Compound; Space group; Method; Result
C12H8B2Br2O2; P2_1/c, monoclinic; r2SCAN+rVV10; "main component V_zz of the EFG tensor at B 3.64 ×10²¹ V/m²; asymmetry parameter η of the B EFG tensor 0.32; magnitude of e²qQ/h at the B site 3.57 MHz; highest-frequency B NQR line 1.81 MHz; main component V_zz of the EFG tensor at O 10.1 ×10²¹ V/m²; asymmetry parameter η of the O EFG tensor 0.08"
Tl3CuF6; I4/mmm; r2SCAN+U; "main component V_zz of the EFG tensor at Cu -21.7 ×10²¹ V/m²; asymmetry parameter η of the Cu EFG tensor 0.00; magnitude of e²qQ/h at the Cu site 115 MHz; highest-frequency Cu NQR line 57.7 MHz"
holmium ruthenium bromide (Ho4RuBr5); P4_2/nnm, tetragonal; r2SCAN+rVV10; "main component V_zz of the EFG tensor at Ru -0.83 ×10²¹ V/m²; asymmetry parameter η of the Ru EFG tensor 0.34; magnitude of e²qQ/h at the Ru site 9.24 MHz; highest-frequency Ru NQR line 2.71 MHz"
barium palladium fluoride (BaPd3F9); C222_1, orthorhombic; r2SCAN meta-GGA; "main component V_zz of the EFG tensor at Ba -11.5 ×10²¹ V/m²; asymmetry parameter η of the Ba EFG tensor 0.29; magnitude of e²qQ/h at the Ba site 65.9 MHz; highest-frequency Ba NQR line 33.4 MHz"
EuB2S4; P2_1/c, monoclinic; r2SCAN meta-GGA; "main component V_zz of the EFG tensor at Eu -6.63 ×10²¹ V/m²; asymmetry parameter η of the Eu EFG tensor 0.34; magnitude of e²qQ/h at the Eu site 145 MHz; highest-frequency Eu NQR line 42.5 MHz"
potassium europium fluoride (K2EuF5); Pnma, orthorhombic; r2SCAN meta-GGA; "main component V_zz of the EFG tensor at K 1.37 ×10²¹ V/m²; asymmetry parameter η of the K EFG tensor 0.85; magnitude of e²qQ/h at the K site 2.00 MHz; highest-frequency K NQR line 1.11 MHz"
La8Ru2Zn; C2/m; r2SCAN meta-GGA; "main component V_zz of the EFG tensor at Ru -21.8 ×10²¹ V/m²; asymmetry parameter η of the Ru EFG tensor 0.15; magnitude of e²qQ/h at the Ru site 243 MHz; highest-frequency Ru NQR line 72.5 MHz; main component V_zz of the EFG tensor at Zn -10.9 ×10²¹ V/m²; asymmetry parameter η of the Zn EFG tensor 0.61"
Y2TiNbSi2; P-4m2; r2SCAN meta-GGA; "main component V_zz of the EFG tensor at Y -3.31 ×10²¹ V/m²; asymmetry parameter η of the Y EFG tensor 0.03; main component V_zz of the EFG tensor at Ti 1.28 ×10²¹ V/m²; asymmetry parameter η of the Ti EFG tensor 0.00; magnitude of e²qQ/h at the Ti site 7.66 MHz; highest-frequency Ti NQR line 1.64 MHz"